Computed values

[DFT-PBE] (110)-oriented MgLaHg₂ surface (Fm-3m, #225), 5.3 Å thick film: density of states within about 0.2 eV of the Fermi energy = 0.761 states/eV per atom
[DFT-PBE] TiV4Si3 (I4/mcm), (101) surface, 8.5 Å film: γ_surf = 2.05 J/m²